{"compound": "Pb2Hf2ZrO8", "space_group": "C2/m", "system": "at 15 GPa", "method": "r²SCAN", "strong-absorption onset (α = 10 μm⁻¹) [eV]": 4.191, "reflectance at 589 nm [%]": 15.28, "refractive index at 589 nm": 2.284, "absorption index k at 589 nm": 0.000, "refractive index at 193 nm": 2.705, "absorption index k at 193 nm": 1.162}
{"compound": "Ga4AlP5", "space_group": "I-4m2", "system": "at 3 GPa", "method": "r²SCAN", "strong-absorption onset (α = 10 μm⁻¹) [eV]": 3.288, "reflectance at 589 nm [%]": 28.46, "refractive index at 589 nm": 3.287, "absorption index k at 589 nm": 0.005, "absorption index k at 193 nm": 3.134}
{"compound": "monoclinic AgLaPbSe3", "space_group": "P21/m, no. 11", "system": "keeping the BaLaAgSe3 lattice", "method": "HSE", "strong-absorption onset (α = 10 μm⁻¹) [eV]": 2.762, "reflectance at 589 nm [%]": 28.87, "refractive index at 589 nm": 3.317, "absorption index k at 589 nm": 0.130, "refractive index at 193 nm": 1.496, "absorption index k at 193 nm": 1.657}
{"compound": "cubic perovskite TiCaO3", "experiment": "TiCaO3 (perovskite, Pnma): refractive index 2.38 (at 589 nm, single value)", "method": "TASK", "strong-absorption onset (α = 10 μm⁻¹) [eV]": 3.571, "reflectance at 589 nm [%]": 15.48, "refractive index at 589 nm": 2.298, "absorption index k at 589 nm": 0.000, "refractive index at 193 nm": 1.727, "absorption index k at 193 nm": 1.183}
{"compound": "tetragonal InAlBaPo4", "space_group": "P4222, no. 93", "method": "GGA-PBEsol", "strong-absorption onset (α = 10 μm⁻¹) [eV]": 1.523, "reflectance at 589 nm [%]": 39.69, "refractive index at 589 nm": 3.555, "absorption index k at 589 nm": 1.682, "refractive index at 193 nm": 0.979, "absorption index k at 193 nm": 2.077}
{"compound": "Mg3Zn3Se5Te", "space_group": "P3m1", "method": "HSE", "strong-absorption onset (α = 10 μm⁻¹) [eV]": 3.820, "reflectance at 589 nm [%]": 17.65, "refractive index at 589 nm": 2.449, "absorption index k at 589 nm": 0.013, "refractive index at 193 nm": 2.454, "absorption index k at 193 nm": 1.823}
{"compound": "trigonal Sn4HfS4Se6", "space_group": "P3m1, no. 156", "system": "(0001) biaxial strain, ε∥ = +2%, ε⊥ = 0", "method": "r2SCAN+D3(BJ)", "strong-absorption onset (α = 10 μm⁻¹) [eV]": 2.090, "reflectance at 589 nm [%]": 31.71, "refractive index at 589 nm": 3.505, "absorption index k at 589 nm": 0.485, "refractive index at 193 nm": 2.109, "absorption index k at 193 nm": 2.541}
{"compound": "Cu2HgSnS4", "space_group": "I-42m", "system": "at 6 GPa", "method": "HSE", "strong-absorption onset (α = 10 μm⁻¹) [eV]": 2.030, "reflectance at 589 nm [%]": 27.66, "refractive index at 589 nm": 3.128, "absorption index k at 589 nm": 0.503, "refractive index at 193 nm": 2.399, "absorption index k at 193 nm": 1.719}
{"compound": "MgZnSSe", "space_group": "P63mc", "method": "MGGAC", "strong-absorption onset (α = 10 μm⁻¹) [eV]": 4.368, "reflectance at 589 nm [%]": 14.15, "refractive index at 589 nm": 2.206, "absorption index k at 589 nm": 0.000, "refractive index at 193 nm": 2.623, "absorption index k at 193 nm": 1.142}
{"compound": "NiAs-type BaO", "experiment": "BaO (Fm-3m): refractive index 1.9 (at 589 nm)", "method": "GW (G0W0@PBEsol)", "strong-absorption onset (α = 10 μm⁻¹) [eV]": 4.881, "reflectance at 589 nm [%]": 11.78, "refractive index at 589 nm": 2.045, "absorption index k at 589 nm": 0.000, "refractive index at 193 nm": 2.286, "absorption index k at 193 nm": 0.775}
{"compound": "orthorhombic ordered Li4Sn0.5Ge0.5O4", "space_group": "Amm2, no. 38", "method": "DD-RSH-CAM", "strong-absorption onset (α = 10 μm⁻¹) [eV]": 7.436, "reflectance at 589 nm [%]": 5.282, "refractive index at 589 nm": 1.597, "absorption index k at 589 nm": 0.000, "refractive index at 193 nm": 1.777, "absorption index k at 193 nm": 0.000}
{"compound": "monoclinic BiSeI", "space_group": "P21/m, no. 11", "method": "r2SCAN+D3(BJ)", "strong-absorption onset (α = 10 μm⁻¹) [eV]": 2.448, "reflectance at 589 nm [%]": 34.16, "refractive index at 589 nm": 3.808, "absorption index k at 589 nm": 0.134, "refractive index at 193 nm": 0.657, "absorption index k at 193 nm": 1.407}
{"compound": "AgSnTlS3", "space_group": "Cmcm", "system": "-1.6% biaxial strain in the (001) plane", "method": "r²SCAN", "strong-absorption onset (α = 10 μm⁻¹) [eV]": 1.818, "reflectance at 589 nm [%]": 37.63, "refractive index at 589 nm": 4.040, "refractive index at 193 nm": 1.503, "absorption index k at 193 nm": 1.846}
{"compound": "orthorhombic POCl3", "space_group": "Pmn21, no. 31", "method": "HSE06+D3", "strong-absorption onset (α = 10 μm⁻¹) [eV]": 7.547, "reflectance at 589 nm [%]": 4.813, "refractive index at 589 nm": 1.562, "absorption index k at 589 nm": 0.000, "refractive index at 193 nm": 1.821, "absorption index k at 193 nm": 0.004}
{"compound": "rhombohedral TiCaBr6", "space_group": "R-3, no. 148", "method": "r²SCAN", "strong-absorption onset (α = 10 μm⁻¹) [eV]": 1.882, "reflectance at 589 nm [%]": 30.68, "refractive index at 589 nm": 2.898, "absorption index k at 589 nm": 1.236, "refractive index at 193 nm": 1.493, "absorption index k at 193 nm": 0.621}
{"compound": "rhombohedral MgB2GeO6", "space_group": "R-3, no. 148", "method": "DD-PBE0", "strong-absorption onset (α = 10 μm⁻¹) [eV]": 9.000, "reflectance at 589 nm [%]": 6.185, "refractive index at 589 nm": 1.662, "absorption index k at 589 nm": 0.000, "refractive index at 193 nm": 1.783, "absorption index k at 193 nm": 0.000}
{"compound": "trigonal Al6TeSe2S3", "space_group": "P3m1, no. 156", "system": "keeping the Ga6TeSe2S3 lattice", "method": "HSE06+D3", "strong-absorption onset (α = 10 μm⁻¹) [eV]": 3.409, "reflectance at 589 nm [%]": 19.52, "refractive index at 589 nm": 2.583, "absorption index k at 589 nm": 0.000, "refractive index at 193 nm": 2.503, "absorption index k at 193 nm": 2.210}
{"compound": "downeyite (SeO2)", "system": "uniaxial strain ∥ [100]: -2.4%", "experiment": "unstrained SeO2 (P42/mbc): refractive index 1.76 (at 589 nm)", "method": "rev-vdW-DF2", "strong-absorption onset (α = 10 μm⁻¹) [eV]": 3.750, "reflectance at 589 nm [%]": 16.36, "refractive index at 589 nm": 2.358, "absorption index k at 589 nm": 0.000, "refractive index at 193 nm": 1.511, "absorption index k at 193 nm": 1.412}
{"compound": "orthorhombic InMgH5", "space_group": "Immm, no. 71", "method": "MS0", "strong-absorption onset (α = 10 μm⁻¹) [eV]": 3.721, "reflectance at 589 nm [%]": 13.47, "refractive index at 589 nm": 2.159, "absorption index k at 589 nm": 0.000, "refractive index at 193 nm": 2.010, "absorption index k at 193 nm": 1.426}
{"compound": "perovskite TiCdO3", "space_group": "Pnma, no. 62", "system": "uniaxial strain ∥ [001]: -0.8%", "method": "GGA-PBEsol", "strong-absorption onset (α = 10 μm⁻¹) [eV]": 2.600, "reflectance at 589 nm [%]": 26.59, "refractive index at 589 nm": 3.130, "absorption index k at 589 nm": 0.000, "refractive index at 193 nm": 2.017, "absorption index k at 193 nm": 1.231}
{"compound": "tetragonal ordered HfSi0.5Ge0.5O4", "space_group": "I-4m2, no. 119", "method": "ωB97X", "strong-absorption onset (α = 10 μm⁻¹) [eV]": 12.81, "reflectance at 589 nm [%]": 6.107, "refractive index at 589 nm": 1.657, "absorption index k at 589 nm": 0.000, "refractive index at 193 nm": 1.727, "absorption index k at 193 nm": 0.000}
{"compound": "rhombohedral Sc6TeO12", "space_group": "R-3, no. 148", "system": "under an applied pressure of 12 GPa", "method": "HSE", "strong-absorption onset (α = 10 μm⁻¹) [eV]": 6.724, "reflectance at 589 nm [%]": 10.52, "refractive index at 589 nm": 1.960, "absorption index k at 589 nm": 0.000, "refractive index at 193 nm": 2.434}
{"compound": "PbBPO5", "space_group": "P3121", "system": "+2.4% biaxial strain in the (10-10) plane", "method": "GGA-PBEsol", "strong-absorption onset (α = 10 μm⁻¹) [eV]": 4.768, "reflectance at 589 nm [%]": 11.11, "refractive index at 589 nm": 2.000, "absorption index k at 589 nm": 0.000, "refractive index at 193 nm": 2.531, "absorption index k at 193 nm": 1.136}
{"compound": "rhombohedral Na3LaS3", "space_group": "R-3, no. 148", "method": "HSE", "strong-absorption onset (α = 10 μm⁻¹) [eV]": 4.346, "reflectance at 589 nm [%]": 12.73, "refractive index at 589 nm": 2.110, "absorption index k at 589 nm": 0.000, "refractive index at 193 nm": 1.928, "absorption index k at 193 nm": 1.073}